DFT results

According to DFT-HSE06, a manganese atom occupying an aluminum lattice site in ordered Ga$_{0.125}$Al$_{0.875}$N (Cm) (atomically ordered alloy, substitution at the 4b Wyckoff site, 4 neighbouring N atoms, average site–N distance 1.89 Å) has a distance from the Mn atom to its nearest neighbour, N (charge +2) of 1.79 Å, a displacement of the Mn atom from the lattice site (charge +2) of 0.01 Å, a distance from the Mn atom to its nearest neighbour, N (charge +1) of 1.87 Å, a displacement of the Mn atom from the lattice site (charge +1) of 0.04 Å, a distance from the Mn atom to its nearest neighbour, N (charge 0) of 1.91 Å and a displacement of the Mn atom from the lattice site (charge 0) of 0.02 Å.

According to DD-RSH-CAM, a manganese atom occupying a boron lattice site in c-BN has a distance from the Mn atom to its nearest neighbour, N (charge +2) of 1.75 Å, a displacement of the Mn atom from the lattice site (charge +2) of 0.02 Å, a distance from the Mn atom to its nearest neighbour, N (charge +1) of 1.77 Å, a displacement of the Mn atom from the lattice site (charge +1) of 0.06 Å, a distance from the Mn atom to its nearest neighbour, N (charge 0) of 1.79 Å and a displacement of the Mn atom from the lattice site (charge 0) of 0.00 Å.